DFT results

* antipolar Pbca phase of ZrO₂ with K substituted on 6.25% of the cation sites and 4.69% of the O sites vacant for charge compensation, stress-free, one quasi-random Zr30K2O61 cell: r²SCAN+rVV10 effective coordination number of K 6.2, mean bond length of K 2.597 Å, effective coordination number of Zr 6.5, mean bond length of Zr 2.137 Å, effective coordination number of O 3.3, mean bond length of O 2.137 Å
* P42/nmc tetragonal Hf₀.₅Zr₀.₅O₂, K on 6.25% of cation sites, compensating O vacancies on 4.69% of O sites, stress-free, one quasi-random Hf15Zr15K2O61 cell: r²SCAN+rVV10 (remark: the tetragonal cell is distorted, and is tetragonal only on average) effective coordination number of K 6.9, mean bond length of K 2.569 Å, effective coordination number of Hf 6.5, mean bond length of Hf 2.126 Å, effective coordination number of Zr 6.6, mean bond length of Zr 2.145 Å